First-principles data

Y5Ge3C (space group P63/mcm), (10-12) surface, ending in half a plane of C over Ge by DFT-r2SCAN → average surface stress (f_xx + f_yy)/2 (positive in tension) -0.5 N/m
orthorhombic BaAgScSe2S (130) surface (space group Cmcm), outermost layer Ag, subsurface BaS by DFT-r2SCAN → average surface stress (f_xx + f_yy)/2 (positive in tension) 0.7 N/m
orthorhombic GdAl (010) surface (space group Pbcm), outermost layer Gd, subsurface Al by DFT-r2SCAN → average surface stress (f_xx + f_yy)/2 (positive in tension) 1.0 N/m
hexagonal Y2Ru3Ir (0001) surface (space group P63/mmc), outermost layer half a layer of Ir, subsurface Y by DFT-r2SCAN → average surface stress (f_xx + f_yy)/2 (positive in tension) 2.8 N/m
monoclinic BiAlS2 (111) surface (space group C2/c), outermost layer 2 S, subsurface Bi by DFT-r2SCAN → average surface stress (f_xx + f_yy)/2 (positive in tension) 0.2 N/m
hcp Ho (10-11) surface, outermost layer Ho, subsurface Ho by DFT-r2SCAN → average surface stress (f_xx + f_yy)/2 (positive in tension) 0.5 N/m
antiperovskite Mn3SnN (space group Pm-3m), (110) surface, ending in half a plane of Mn over MnSnN by DFT-r2SCAN → average surface stress (f_xx + f_yy)/2 (positive in tension) 1.1 N/m
tetragonal MgPd3Al2 (103) surface (space group P4/mmm), outermost layer Pd, subsurface MgPdAl2 by DFT-r2SCAN → average surface stress (f_xx + f_yy)/2 (positive in tension) 2.5 N/m
SrMg2Pt (space group Cmcm), (010) surface, ending in Sr over 2 Mg by DFT-r2SCAN → average surface stress (f_xx + f_yy)/2 (positive in tension) 0.6 N/m
rhombohedral TlNdTe2 (10-14) surface (space group R-3m), outermost layer Te, subsurface TlNd by r²SCAN+rVV10 (remark: 4f levels left out) → average surface stress (f_xx + f_yy)/2 (positive in tension) 0.3 N/m
triclinic Hg3Bi4Sb2 (001) surface (space group P-1), outermost layer Sb, subsurface Hg2Bi3 by r²SCAN+rVV10 → average surface stress (f_xx + f_yy)/2 (positive in tension) -0.1 N/m
tetragonal Mn2FeB2 (100) surface (space group P4/mbm), outermost layer half a layer of Fe, subsurface B by DFT-r2SCAN → average surface stress (f_xx + f_yy)/2 (positive in tension) 2.9 N/m
6H-perovskite Ba3LaIr2O9 (110) surface, outermost layer Ba2O (out of Ba2Ir2O), subsurface O, half a layer of O, 2 Ir (out of Ba2Ir2O) and 2 O by DFT-r2SCAN → average surface stress (f_xx + f_yy)/2 (positive in tension) 0.7 N/m
tetragonal V4MoSb4 (100) surface (space group I4/m), outermost layer Sb, subsurface V by DFT-r2SCAN → average surface stress (f_xx + f_yy)/2 (positive in tension) 0.5 N/m
orthorhombic La6Sn2Si (010) surface (space group Amm2), outermost layer La, subsurface Sn by DFT-r2SCAN → average surface stress (f_xx + f_yy)/2 (positive in tension) 0.5 N/m
NiIrO4 (space group I41md), (100) surface, ending in O over NiIrO2 by DFT-r2SCAN → average surface stress (f_xx + f_yy)/2 (positive in tension) 0.7 N/m
NASICON Ti2(PO4)3 (10-11) surface, outermost layer O (out of TiO), subsurface half a layer of O, P, O, O, Ti (out of TiO) and O by DFT-r2SCAN → average surface stress (f_xx + f_yy)/2 (positive in tension) 1.4 N/m
Ti8Al4CO3 (space group P-3m1), (10-10) surface, ending in 2 Al (out of Ti4Al2) over 4 Ti (out of Ti4Al2) and CO3 by DFT-r2SCAN → average surface stress (f_xx + f_yy)/2 (positive in tension) 1.4 N/m
tetragonal Hg2Cd (001) surface (space group I4/mmm), outermost layer Hg, subsurface Cd by DFT-r2SCAN → average surface stress (f_xx + f_yy)/2 (positive in tension) 1.1 N/m
TiFeSb (space group F-43m), (100) surface, ending in half a plane of Fe over TiSb by DFT-r2SCAN → average surface stress (f_xx + f_yy)/2 (positive in tension) 1.2 N/m
γ-CuMoO4 (space group P-1), (01-1) surface, ending in 3 O over O by DFT-r2SCAN → average surface stress (f_xx + f_yy)/2 (positive in tension) 1.6 N/m
rhombohedral Zr2Al4C5 (0001) surface (space group R-3m), outermost layer Al, subsurface C by DFT-r2SCAN → average surface stress (f_xx + f_yy)/2 (positive in tension) 2.5 N/m
orthorhombic Li2MgBr4 (201) surface (space group Cmmm), outermost layer Li2MgBr4, subsurface Li2MgBr4 by DFT-r2SCAN → average surface stress (f_xx + f_yy)/2 (positive in tension) 0.4 N/m
tetragonal CaCr2Al10 (210) surface (space group P4/nmm), outermost layer Al (out of 4 Al), subsurface Cr (out of CrAl), Al (out of CrAl), 3 Al (out of 4 Al) and 2 Al by DFT-r2SCAN → average surface stress (f_xx + f_yy)/2 (positive in tension) 0.7 N/m